IrCp(cod)/H2O thermal ALD process for Ir on Ir(111), doses: 10 Pa for 2 s then 100 Pa for 10 s, with 5 s purges, cod: 1,5-cyclooctadiene; a mean-field microkinetic model on r²SCAN+rVV10//rev-vdW-DF2 (worse than guessing on published processes) (remark: this model missed its lab check; the model has no sink for the precursor's carbon, so any that stays limits growth; no growth of Ir, with solid C favoured; that may be false, as this functional puts deposition too far uphill); net growth per cycle (GPC) of Ir at 100 °C 0.00 atoms/nm²; net growth per cycle (GPC) of Ir at 200 °C 0.00 atoms/nm²; net growth per cycle (GPC) of Ir at 400 °C 0.00 atoms/nm²
Ir(CH2CHCH2)(CO)3/SiH4/H2 thermal ALD process for IrSi on Si-terminated IrSi(011) (b < a < c), doses: 10 Pa for 2 s then 100 Pa for 10 s then 100 Pa for 10 s, with 5 s purges; a mean-field microkinetic model on rev-vdW-DF2 (worse than guessing on published processes) (remark: this model missed its lab check; growth from the precursor alone may be false; the model has no sink for the precursor's carbon, so any that stays limits growth; no growth of IrSi, with solid SiC favoured; that may be false, as this functional puts deposition too far uphill; not yet steady); net growth per cycle (GPC) of Ir at 100 °C 0.00 atoms/nm²; net growth per cycle (GPC) of Si at 100 °C 0.00 atoms/nm²; net growth per cycle (GPC) of Ir at 200 °C 0.083 atoms/nm²; net growth per cycle (GPC) of Si at 200 °C 0.14 atoms/nm²